Calculated properties

compound & space group & case & theory & remark & result \\
\hline
TaAs (tantalum arsenide) & Immm & fixed TaSi cell & r²SCAN & - & density of states within about 0.2 eV of the Fermi level 0.558 states/eV per atom; mean Fermi velocity 5.434 10⁵ m/s; Drude plasma energy (mean over directions) 5.460 eV; resistivity times mean free path, ρλ (mean over directions) 9.878 10⁻¹⁶ Ω m² \\
calcium indium oxide Ca3InO & Pm-3m & at 2 GPa & PBEsol & - & density of states within about 0.2 eV of the Fermi level 0.726 states/eV per atom; Drude plasma energy (mean over directions) 3.583 eV; resistivity times mean free path, ρλ (mean over directions) 15.20 10⁻¹⁶ Ω m² \\
intermetallic Hf2Sn & Cmmm & - & WC & - & density of states within about 0.2 eV of the Fermi level 0.680 states/eV per atom \\
MoRuHg & I4mm & on the lattice of MoRuAu & HSE06 & - & density of states within about 0.2 eV of the Fermi level 0.359 states/eV per atom; mean Fermi velocity 4.908 10⁵ m/s \\
RuPt & P-3m1 & - & LDA & - & density of states within about 0.2 eV of the Fermi level 1.248 states/eV per atom; mean Fermi velocity 4.039 10⁵ m/s \\
Ti2PtAl3 & Cmmm & - & PBEsol & - & density of states within about 0.2 eV of the Fermi level 0.674 states/eV per atom; shear modulus (Hill average) 76.96 GPa; Young's modulus (Hill average) 196.1 GPa; Poisson's ratio (Hill average) 0.274; longitudinal speed of sound in a polycrystal 6.038 km/s; transverse speed of sound in a polycrystal 3.367 km/s \\
CoB (cobalt monoboride) & P-6m2 & fixed RuB cell & HSE06 & - & density of states within about 0.2 eV of the Fermi level 0.242 states/eV per atom; spin polarisation near the Fermi level -7.95 %; largest spin moment on one atom 1.698 μB \\
CuMo5 & Cmmm & on the lattice of TiMo5 & r²SCAN & - & density of states within about 0.2 eV of the Fermi level 1.105 states/eV per atom \\
intermetallic CoPdAgIn & Pmmm & - & LDA & doubtful: it relaxed to a cell whose proportions differ from the given one's by over 8% & density of states within about 0.2 eV of the Fermi level 0.926 states/eV per atom; mean Fermi velocity 2.198 10⁵ m/s; spin polarisation near the Fermi level -71.34 %; largest spin moment on one atom 0.920 μB \\
SnSi2CGe2 & Imm2 & - & r²SCAN & - & density of states within about 0.2 eV of the Fermi level 0.185 states/eV per atom \\
InAl3N2As2 & P3m1 & +2.4% shear strain between [1-100] and [11-20] & HSE12s & - & density of states within about 0.2 eV of the Fermi level 0.035 states/eV per atom; energy relative to the unstrained cell 1.206 meV/atom; shear stress 0.947 GPa \\
intermetallic Ti2IrAg & P4/mmm & - & PBEsol & - & density of states within about 0.2 eV of the Fermi level 0.989 states/eV per atom; mean Fermi velocity 2.981 10⁵ m/s; elastic constant C11 306.9 GPa; elastic constant C12 97.24 GPa; elastic constant C13 151.1 GPa; elastic constant C33 272.4 GPa \\